Calculations on an O atom (bonded to 1 In, 1 Ga and 2 Zn; 3.09 Å from the defect) at an O vacancy (charge 0; the missing O was bonded to 3 In and 1 Zn; nearest metals In at 1.9 Å, Zn at 1.9 Å, In at 2.1 Å, In at 3.2 Å and Zn at 3.5 Å) in In-Ga-Zn oxide (amorphous, 3:2:1 metal atomic ratio) with LAK on r2SCAN geometries (remark: such values missed their lab check; a learned potential made the glass; it may ionize in a larger cell) yield a ¹⁷O C_Q of 2.21 MHz.